Task: estimate the HSE06-D3(BJ)//r2SCAN+rVV10 result for the reaction Al* + F* + H2O(g) → Al(OH)* + HF(g) at a top Al atom (originally bonded to 3 O and 3 F) on F-terminated α-Al₂O₃(0001) (15.3 F/nm²) (1.37 nm² cell) (remark: not checked against measurements).
Answer: reaction energy of the ligand's uptake 0.22 eV

Task: estimate the ωB97M-V//r2SCAN+rVV10 result for the reaction Hf* + Hhfac(g) → Hf(hfac)* + H* (on O) at a top Hf atom (originally bonded to 6 O) on bare m-HfO₂(1̄11) surface (1.31 nm² cell) (remark: not checked against measurements).
Answer: reaction energy of the ligand's uptake -3.35 eV